formula; case; method; remark; result
isolated neutral F–Ca atom pair; state: lowest found, energy reference: free atoms; scalar-relativistic Hartree-Fock; not checked against measurements; "interatomic potential energy U(r) at r = 0.125 Å 9169.4 eV; interatomic potential energy U(r) at r = 0.15 Å 6737.7 eV; interatomic potential energy U(r) at r = 0.2 Å 3932.0 eV; interatomic potential energy U(r) at r = 0.25 Å 2461.8 eV; interatomic potential energy U(r) at r = 0.3 Å 1639.5 eV; interatomic potential energy U(r) at r = 0.35 Å 1153.8 eV"
isolated neutral N–Zn atom pair; state: lowest found, energy reference: free atoms; scalar-relativistic CCSD(T); not checked against measurements; "interatomic potential energy U(r) at r = 0.125 Å 10067.5 eV; interatomic potential energy U(r) at r = 0.15 Å 7261.2 eV; interatomic potential energy U(r) at r = 0.2 Å 4110.4 eV; interatomic potential energy U(r) at r = 0.25 Å 2552.2 eV; interatomic potential energy U(r) at r = 0.3 Å 1707.7 eV; interatomic potential energy U(r) at r = 0.35 Å 1198.8 eV"
isolated neutral Si–P atom pair; state: lowest found, energy reference: free atoms; scalar-relativistic r2SCAN; not checked against measurements; "interatomic potential energy U(r) at r = 1.5 Å 2.746 eV; interatomic potential energy U(r) at r = 1.6 Å -0.297 eV; interatomic potential energy U(r) at r = 1.8 Å -3.156 eV"
isolated neutral Na–Bi atom pair; state: lowest found, energy reference: free atoms; scalar-relativistic MP2; "not checked against measurements; lacks spin-orbit coupling, which matters here"; interatomic potential energy U(r) at r = 2.6 Å -0.678 eV
an isolated pair of neutral Br and Ru atoms; lowest electronic state found, relative to the separate atoms; scalar-relativistic PBE0; not checked against measurements; interatomic potential energy U(r) at r = 2.2 Å -2.998 eV
isolated neutral He–Kr atom pair; state: lowest found, energy reference: free atoms; scalar-relativistic CCSD(T); "the same calculation in r2SCAN missed its lab check on noble gases' repulsion below 80 eV; less sure, as one determinant describes the pair poorly"; interatomic potential energy U(r) at r = 0.9 Å 34.79 eV
isolated neutral He–Na atom pair; state: lowest found, energy reference: free atoms; scalar-relativistic ωB97M-V; not checked against measurements; "interatomic potential energy U(r) at r = 2 Å 0.358 eV; interatomic potential energy U(r) at r = 2.2 Å 0.257 eV; interatomic potential energy U(r) at r = 2.4 Å 0.193 eV; interatomic potential energy U(r) at r = 2.6 Å 0.147 eV; interatomic potential energy U(r) at r = 2.8 Å 0.112 eV; interatomic potential energy U(r) at r = 3 Å 0.083 eV"
an isolated pair of neutral Cr and Pd atoms; lowest electronic state found, relative to the separate atoms; scalar-relativistic Hartree-Fock; not checked against measurements; "interatomic potential energy U(r) at r = 2 Å 1.604 eV; interatomic potential energy U(r) at r = 2.2 Å 0.627 eV"